{"compound": "CH3NC(CH3)O* + O* → CH3C(O)NCH2* + OH* step on the (0001) surface of Ru", "method": "harmonic transition-state theory on r2SCAN+rVV10//rev-vdW-DF2", "remark": "the same calculation in rev-vdW-DF2 missed its lab check on barriers", "log10 of the site-normalized forward rate constant in s⁻¹ at unit coverages, 200 °C": -1.9, "log10 of the site-normalized forward rate constant in s⁻¹ at unit coverages, 300 °C": 0.6, "log10 of the site-normalized forward rate constant in s⁻¹ at unit coverages, 400 °C": 2.4, "lg(k_rev/s⁻¹) at 300 °C, site-normalised, unit coverages": 4.3}
{"compound": "elementary step CHCHCHCHCO* + * → CCHCHCHCO* + H* on Rh(111)", "method": "harmonic transition-state theory on r2SCAN+rVV10//rev-vdW-DF2", "remark": "the same calculation in rev-vdW-DF2 missed its lab check on barriers; the slab's lower magnetic state isn't used", "log10 k_f(200 °C) in s⁻¹": 8.4, "log10 k_f(300 °C) in s⁻¹": 9.3, "log10 k_f(400 °C) in s⁻¹": 10.0, "lg(k_rev/s⁻¹) at 300 °C, site-normalised, unit coverages": 7.5}
{"compound": "the reaction CH* + O* → OH* + C* on Mo(111)", "method": "harmonic transition-state theory on r2SCAN+rVV10//rev-vdW-DF2", "remark": "the same calculation in rev-vdW-DF2 missed its lab check on barriers", "log10 of the site-normalized forward rate constant in s⁻¹ at unit coverages, 200 °C": 4.4, "log10 of the site-normalized forward rate constant in s⁻¹ at unit coverages, 300 °C": 5.9, "log10 of the site-normalized forward rate constant in s⁻¹ at unit coverages, 400 °C": 6.9, "lg(k_rev/s⁻¹) at 300 °C, site-normalised, unit coverages": 11.2}
{"compound": "splitting of chemisorbed Ir(CH2CHCH2) into a iridium adatom and adsorbed CH2CHCH2 on Ir(211)", "method": "harmonic transition-state theory on rev-vdW-DF2", "remark": "this method missed its lab check on barriers", "log10 k_f(200 °C) in s⁻¹": 1.8, "log10 k_f(300 °C) in s⁻¹": 3.7, "log10 k_f(400 °C) in s⁻¹": 5.0, "lg(k_rev/s⁻¹) at 300 °C, site-normalised, unit coverages": 1.8}